First-principles data

## antiferrodistortive STO, Pd_Ti, charge 0, atom: O with 1 Ti at 1.94 Å, 1 Pd at 1.98 Å and 4 Sr at 2.65 to 2.86 Å, 2.0 Å from the defect
PBEsol ΔSCF on r2SCAN geometries results
remark: such values missed their lab check
oxygen 1s core-electron binding energy minus its value at the same site in the defect-free lattice: 0.34 eV
O 1s core-level shift with respect to the site-averaged pristine bulk value: 0.33 eV

## a-Al2O3/a-InGaZn4O7 stack, O atom (bonded to 2 Al at 1.78 to 1.92 Å and 2 Zn at 2.02 to 2.15 Å; 2.7 Å from the defect's centre; 0.2 Å into the amorphous Al2O3 from the interface) at an O vacancy with added F (charge +1; 2.1 Å into the amorphous Al2O3 from the interface) in a stack
r2SCAN ΔSCF on HSE06 geometries results
remark: atoms' shifts narrowly missed their lab check; one small model of the interface
ΔEB(O 1s) referenced to the average line position inside the a-Al2O3 layer without the defect: 0.26 eV

## amorphous In-Zn oxide (In:Zn = 1:5), O atom (neighbours Zn at 1.89 Å (which has 4 O), Zn at 1.95 Å (4 O), Zn at 1.98 Å (4 O), Zn at 2.05 Å (4 O); 3.9 Å from the defect) at an O vacancy (charge +2; the missing O was bonded to 2 In and 2 Zn; nearest metals In at 2.2 Å, Zn at 2.2 Å, In at 2.4 Å, Zn at 2.5 Å and Zn at 3.2 Å)
HSE06 ΔSCF on r2SCAN geometries results
remark: not checked against measurements; a learned potential made the glass; the structure isn't a minimum in HSE06; without the cell's charged background, about 0.2 eV higher per unit of positive charge
O 1s chemical shift in binding energy, referenced to the average of all O sites in the defect-free film: 0.06 eV

## monoclinic HfO2 (P21/c), Sn on Hf's site next to Zr on Hf's site, charge -2, atom: O with 1 Zr at 1.98 Å, 1 Hf at 2.08 Å and 1 Sn at 2.17 Å, 2.0 Å from the defect
HSE06 ΔSCF on r2SCAN geometries results
remark: such values missed their lab check
oxygen 1s core-electron binding energy minus its value at the same site in the defect-free lattice: -0.88 eV
O 1s core-level shift with respect to the site-averaged pristine bulk value: -1.14 eV

## SiO2 on Si(001) (model 3), O atom (bonded to 2 Si at 1.62 to 1.63 Å with an angle of 146°; 2.3 Å from the defect's centre; 4.5 Å into the amorphous SiO2 from the interface) at an O vacancy (charge 0; 5.6 Å into the amorphous SiO2 from the interface) in a stack
HSE06 ΔSCF results
remark: atoms' shifts narrowly missed their lab check; one small model of the interface
ΔEB(O 1s) referenced to the average line position inside the a-SiO2 layer without the defect: -0.33 eV

## α-cristobalite SiO2(101) with 4.9 single silanols per nm², O atom (in C2H7O3Si; bonded to 2 O) of the adsorbed product of the step O-SiHMe2* + O3 → O-SiMe2(OOOH)* (earlier: SiH2Me2 binds at O-H and loses H as H2), coverage 0.61 per nm²
r2SCAN ΔSCF on r2SCAN+rVV10 geometries results
remark: not checked against measurements; the product may have lower forms; less sure, as electrons probably drifted into a level that the hole pulls down
core-level O 1s binding-energy shift relative to O bonded to 2 O in gaseous O3: -6.60 eV
final-state shift ΔEf of the O 1s level relative to O bonded to 2 O in gaseous O3: -1.93 eV

## Si(111), with one H on each top Si atom, O atom (in C3H7O; bonded to C, and to Si of the surface) of reacted acetone (turned into C3H7O (with H from the slab, on Si)), coverage 0.87 per nm²
HSE06 ΔSCF on r2SCAN+rVV10 geometries results
remark: not checked against measurements; other products may be lower
core-level O 1s binding-energy shift (relative to O bonded to C in gaseous acetone): -1.76 eV

## a-In-Ga-O (cation ratio In:Ga = 1:2), O atom (neighbours Ga at 1.86 Å (which has 4 O), Ga at 1.87 Å (4 O), In at 2.10 Å (4 O)), pristine, quenched model 7
HSE06 ΔSCF on r2SCAN geometries results
remark: not checked against measurements; a learned potential made the glass
O 1s chemical shift in binding energy, referenced to the average of all O sites in the defect-free film: 0.09 eV

## amorphous In-Ga oxide (In:Ga = 1:5), O atom (of those within 4 Å) whose 1s level changes most at an O vacancy (charge 0)
HSE06 ΔSCF on r2SCAN geometries results
remark: not checked against measurements; a learned potential made the glass; some sites include a lasting rearrangement of the glass
ΔEB(O 1s) relative to the O average in the defect-free film (mean of 32 sites): -0.18 eV
Eb(O 1s, lowest of 32 sites) − Eb(O 1s, defect-free film mean): -1.47 eV
O 1s binding energy minus its mean over O atoms in the defect-free film, highest of 32 sites: 1.04 eV
1σ of the O 1s CLS (N = 32 sites): 0.62 eV
ΔEB(O 1s) relative to the O average in the defect-free film (mean of the 4 sites coordinated to 2 Ga): -1.14 eV
ΔEB(O 1s) relative to the O average in the defect-free film (mean of the 15 sites coordinated to 3 Ga): 0.14 eV

## HfO2/SiO2/(001) Si heterostructure, O atom (bonded to 3 Hf at 2.02 to 2.25 Å; 2.3 Å from the defect's centre; 3.3 Å into the amorphous HfO2 from the SiO2/HfO2 interface nearest the channel's upper face) at an O vacancy (charge +2; 2.7 Å into the amorphous HfO2 from the SiO2/HfO2 interface nearest the channel's upper face) in a stack
HSE06 ΔSCF results
remark: atoms' shifts narrowly missed their lab check; one small model of the interface; a final state kept from drawing electrons into an empty level; includes this model's interface dipole
O 1s XPS peak shift on the binding-energy scale, measured from the mean position inside the defect-free amorphous SiO2 covering the top of the channel: -0.75 eV

## amorphous In-Ga oxide (In:Ga = 1:1), O atom (neighbours Ga at 2.00 Å (which has 6 O), Ga at 2.01 Å (5 O), In at 2.09 Å (4 O), In at 2.36 Å (6 O)), defect-free, quenched sample 6
HSE06 ΔSCF on r2SCAN geometries results
remark: not checked against measurements; a learned potential made the glass
O 1s chemical shift in binding energy, referenced to the average of all O sites in the defect-free film: -0.01 eV

## a-HfO2 between two TiN(001) contacts, O atom (bonded to 3 Hf at 2.04 to 2.13 Å; 2.0 Å from the defect's centre; 3.5 Å into the amorphous HfO2 from the electrode's outer plane) at interstitial H (1.6 Å into the amorphous HfO2 from the electrode's outer plane) in a stack
r2SCAN ΔSCF results
remark: atoms' shifts narrowly missed their lab check; one small model of the interface; the stack has a lower, rebuilt form; includes a wider rearrangement of the stack; atoms move off their sites; the shift's zero is unsure by a few tenths of an eV
O 1s binding energy shift with respect to the average in defect-free amorphous HfO2 at 3–5.5 Å from the metal: -0.32 eV

## amorphous In-Zn oxide (In:Zn = 2:1), hydroxyl's O at interstitial H (charge -1; with two electrons trapped on metals)
HSE06 ΔSCF on r2SCAN geometries results
remark: a learned potential made the glass; without the cell's charged background, about 0.2 eV higher per unit of positive charge; most sites may ionize in a larger cell; some sites aren't minima in HSE06; most sites include a lasting rearrangement of the glass; most sites are probably less stable than at charge +1
O 1s core-level binding energy shift relative to the O average in the defect-free film, averaged over the 3 sites bonded to 1 In and 1 Zn: 0.83 eV
O 1s core-level binding energy shift relative to the O average in the defect-free film, averaged over the 9 sites bonded to 1 In and 2 Zn: 1.18 eV

## amorphous In-Ga-Zn-O (In:Ga:Zn = 1:3:2), random atom, undefected
HSE06 ΔSCF on r2SCAN geometries results
remark: not checked against measurements; a learned potential made the glass
O 1s core-level binding energy shift relative to the O average in the defect-free film, averaged over the 4 sites bonded to 1 Ga and 2 Zn: -0.32 eV
O 1s core-level binding energy shift relative to the O average in the defect-free film, averaged over the 3 sites bonded to 1 Ga and 3 Zn: -0.25 eV
O 1s core-level binding energy shift relative to the O average in the defect-free film, averaged over the 4 sites bonded to 2 In and 1 Ga: -0.50 eV
O 1s core-level binding energy shift relative to the O average in the defect-free film, averaged over the 7 sites bonded to 1 In and 2 Ga: 0.13 eV
ΔEB(O 1s) relative to the O average in the defect-free film (mean of the 5 sites coordinated to 1 In, 1 Ga and 1 Zn): -0.38 eV
O 1s core-level binding energy shift relative to the O average in the defect-free film, averaged over the 3 sites bonded to 1 In and 3 Zn: -0.41 eV

## amorphous Al2O3 on amorphous InGa3Zn2O8, O atom (bonded to 1 Ga at 1.84 Å and 2 Zn at 1.89 to 1.92 Å; 2.7 Å from the defect's centre; 1.4 Å into the amorphous InGa3Zn2O8 from the interface) at a Ga vacancy with added H (charge -2; 1.6 Å into the amorphous InGa3Zn2O8 from the interface) in a stack
PBEsol ΔSCF on HSE06 geometries results
remark: atoms' shifts narrowly missed their lab check; one small model of the interface; includes a wider rearrangement of the stack; atoms move off their sites
ΔEB(O 1s) referenced to the average line position inside the a-InGa3Zn2O8 layer without the defect: -1.24 eV
initial-state contribution to the O 1s core-level shift relative to the mean line position inside defect-free amorphous InGa3Zn2O8: -1.41 eV
O 1s binding energy shift arising from final-state effects, relative to the average line inside the amorphous InGa3Zn2O8 in the absence of the defect: 0.17 eV

## a-Ga-Zn-O (cation ratio Ga:Zn = 1:2), O atom (of a hydroxyl; neighbours Ga at 1.94 Å (which has 3 O), Ga at 1.99 Å (5 O); H at 0.974 Å; 0.97 Å from the defect) at interstitial H (charge -1; as a hydroxyl; nearest metals Ga at 2.3 Å, Ga at 2.5 Å, Ga at 2.5 Å, Zn at 3.0 Å and Zn at 3.5 Å)
r2SCAN ΔSCF results
remark: a learned potential made the glass; metals trap two of the electrons, and in HSE06 such forms are almost never as stable as charge +1; without the cell's charged background, about 0.2 eV higher per unit of positive charge
O 1s chemical shift in binding energy, referenced to the average of all O sites in the defect-free film: 0.67 eV

## amorphous In-Ga-Zn-O (In:Ga:Zn = 2:3:1), O atom (of a hydroxyl; neighbours Ga at 1.87 Å (which has 4 O), In at 2.19 Å (6 O); H at 0.989 Å; 0.99 Å from the defect) at interstitial H (charge -1; as a hydroxyl; nearest metals Ga at 2.5 Å, In at 2.7 Å, In at 2.8 Å, In at 3.0 Å and Ga at 3.0 Å)
HSE06 ΔSCF on r2SCAN geometries results
remark: a learned potential made the glass; it may ionize in a larger cell; metals trap two of the electrons, and in HSE06 such forms are almost never as stable as charge +1; without the cell's charged background, about 0.2 eV higher per unit of positive charge
O 1s chemical shift in binding energy, referenced to the average of all O sites in the defect-free film: 0.66 eV

## a-ZrO2/a-Al2O3 stack, O atom (bonded to 3 Zr at 2.07 to 2.23 Å; 3.2 Å from the defect's centre; 5.9 Å into the amorphous ZrO2 from the other interface) at an O vacancy (charge 0; 5.7 Å into the amorphous ZrO2 from the interface) in a stack
r2SCAN ΔSCF on HSE06 geometries results
remark: atoms' shifts narrowly missed their lab check; one small model of the interface; includes a wider rearrangement of the stack
defect-induced shift in the O 1s binding energy of the same atom: 0.05 eV

## amorphous HfO2 on amorphous In2O3, O atom (bonded to 1 Hf at 2.09 Å and 3 In at 2.22 to 2.39 Å; 2.3 Å from the defect's centre; 2.1 Å into the amorphous In2O3 from the interface) at an O vacancy (charge +2; 2.6 Å into the amorphous In2O3 from the interface) in a stack
PBEsol ΔSCF on HSE06 geometries results
remark: atoms' shifts narrowly missed their lab check; one small model of the interface; includes a wider rearrangement of the stack
ΔEB(O 1s) referenced to the average line position inside the a-In2O3 layer without the defect: 0.44 eV
initial-state contribution to the O 1s core-level shift relative to the mean line position inside defect-free amorphous In2O3: 0.45 eV
O 1s binding energy shift arising from final-state effects, relative to the average line inside the amorphous In2O3 in the absence of the defect: -0.01 eV

## La2O3(0001) (hexagonal phase, clean surface), surface O atom (bonded to H and 3 La; 0.5 Å above the adsorbate-free surface's top heavy atom) beside reacted HF (split into F (on La) and H (on O)), areal coverage of 0.83 per square nanometer
HSE06 ΔSCF on r2SCAN+rVV10 geometries results
remark: its lab check passed, but had no case like this; the substrate's O line converged slowly; other products may be lower; a little less sure, as it converged slowly
O 1s core-level shift with respect to the substrate line: 2.79 eV

## Si0.5Ge0.5(001) channel strained to Si with HfO2/SiO2 as gate dielectric, O atom (bonded to 1 Si at 1.61 Å and 1 Hf at 2.01 Å with an angle of 141°; 0.1 Å into the amorphous SiO2 from the SiO2/HfO2 interface nearest the channel's lower face) in a stack
r2SCAN ΔSCF on HSE06 geometries results
remark: atoms' shifts narrowly missed their lab check; one small model of the interface; the alloy is an ordered stand-in
O 1s BE shift (vs. mean line inside the a-SiO2 on top of the channel): -1.40 eV

## pristine (101) facet of anatase TiO2, O atom (bonded to C and Si, and to Ti of the surface) of intact adsorbed SiMe3(OMe), areal coverage of 0.86 per square nanometer
HSE06 ΔSCF on r2SCAN+rVV10 geometries results
remark: not checked against measurements
core-level O 1s binding-energy shift (relative to O bonded to C and Si in gaseous SiMe3(OMe)): 0.62 eV

## bare CoSi2(111), ending in a Si-Co-Si trilayer, O atom (bonded to Mo, and to Si of the surface) of intact adsorbed MoOCl4, coverage 0.91 per nm²
RPBE ΔSCF on r2SCAN+rVV10 geometries results
remark: not checked against measurements; partly dissociated, with a bond stretched by over 18%; at best metastable, as a reacted form is lower
O 1s binding energy shift relative to O bonded to Mo in gas-phase MoOCl4 (work function of the adsorbate-free surface added): -3.90 eV

## a-HfO2/a-InGa3Zn2O8 stack, O atom (bonded to 1 H at 1.00 Å, 1 Ga at 1.81 Å and 1 In at 2.16 Å; bonded to the added H; 3.6 Å into the amorphous InGa3Zn2O8 from the interface) at N on O's site with added H (charge 0; 4.9 Å into the amorphous InGa3Zn2O8 from the interface) in a stack
HSE06 ΔSCF results
remark: atoms' shifts narrowly missed their lab check; one small model of the interface; includes a wider rearrangement of the stack
ΔEB(O 1s) referenced to the average line position inside the a-InGa3Zn2O8 layer without the defect: 0.60 eV